Computed values

| Formula | Symmetry | Functional | Remark | Pugh ratio (K/G) | Longitudinal sound velocity [km s⁻¹] | Shear wave velocity [km s⁻¹] | Average speed of sound [km s⁻¹] | θ_Debye [K] | Minimum lattice thermal conductivity κ_min [W/mK] |
|---|---|---|---|---|---|---|---|---|---|
| Y2CaSe2S2 | P2/m, monoclinic | r2SCAN+rVV10 | - | 1.48 | 4.95 | 2.95 | 3.27 | 325 | 0.68 |
| Hf6Co23 | Fm-3m | r2SCAN | metallic, and in good metals electrons carry most of the heat | 1.95 | 5.30 | 2.93 | 3.26 | 415 | 1.1 |
| BaSr2As2O8 | R-3m, rhombohedral | r2SCAN | - | 2.07 | 5.23 | 2.83 | 3.16 | 387 | 1.0 |
| Ca2MnIr3 | R-3m | r2SCAN | metallic, and in good metals electrons carry most of the heat | 2.58 | 4.34 | 2.20 | 2.46 | 280 | 0.71 |
| Sr2(CN2)F2 | P-3m1 | r2SCAN | - | 4.87 | 4.89 | 1.96 | 2.22 | 258 | 0.75 |
| C13H22O | P21 | r2SCAN+rVV10 | - | 2.37 | 3.52 | 1.83 | 2.05 | 309 | 1.0 |
| Nd3RuO7 | Amm2 | r2SCAN | - | 1.88 | 5.36 | 2.99 | 3.33 | 412 | 1.1 |
| SnPt6Y2 | C2/m, monoclinic | r2SCAN | metallic, and in good metals electrons carry most of the heat | 3.35 | 3.98 | 1.84 | 2.07 | 232 | 0.60 |